tetragonal Ca2GeB2O7 (space group P-421m, #113) / r2SCAN with spin–orbit coupling / SOC-induced valence-band spin splitting 0.00 meV / spin splitting of the conduction band 0.00 meV
rhombohedral BaYSe2 (space group R-3m, #166) / r2SCAN+rVV10 / absorption cross section per particle volume (C_abs/V) for a small sphere immersed in water, 400 to 700 nm 6.2 μm²/μm³ / absorption cross section per particle volume (C_abs/V) for a small sphere immersed in water, 700 to 1350 nm 38 μm²/μm³
Hf3NiPt2Zn3 (space group P-62m) / r2SCAN meta-GGA / heat of formation -0.73 eV/atom
monoclinic LiCeZrN3 (space group P21/m, #11) / r2SCAN meta-GGA / V/N 13.9 Å^3/atom
tetragonal RbBaPaS4 (space group I4mm, #107) / r2SCAN+rVV10 / energy separation between the two highest valence bands 0.29 eV
Tb3Cu4Ge4 (space group Immm) / r2SCAN meta-GGA / g(EF) 0.19 per eV per atom
Ba3VO6 (space group Cmc21) / r2SCAN shifted to the HSE06 gap / index of refraction along a at a wavelength of 589 nm 1.91 / index of refraction along b at a wavelength of 589 nm 1.90 / refractive index along the c axis at 589 nm 0.93
monoclinic CaZrTi2O7 (space group C2, #5) / HSE06 hybrid DFT / calculated bandgap 5.43 eV